Computed values

Ta2Ni0.75Si0.25 (I4/mcm), disordered solid solution by r²SCAN -> volume 15.6 Å³ per atom